Computed values

Compound & Space group & Case & Functional & Remark & Result \\
\hline
α-Ga$_{2}$O$_{3}$ & - & Ti interstitial ($\mathrm{Ti_{i}}$) & DD-RSH-CAM & - & distance from the Ti atom to its nearest neighbour, O (charge +3) 1.99 Å; distance from the Ti atom to its nearest neighbour, O (charge +2) 2.01 Å; distance from the Ti atom to its nearest neighbour, O (charge +1) 2.06 Å \\
ferroelectric TaLiO$_{3}$ & No. 161 & Ti interstitial ($\mathrm{Ti_{i}}$) & DFT-HSE06 & the guest may have taken a host atom's site & distance from the Ti atom to its nearest neighbour, O (charge +4) 1.89 Å; distance from the Ti atom to its nearest neighbour, O (charge +3) 2.00 Å; distance from the Ti atom to its nearest neighbour, O (charge +1) 2.08 Å; distance from the Ti atom to its nearest neighbour, O (charge 0) 2.05 Å \\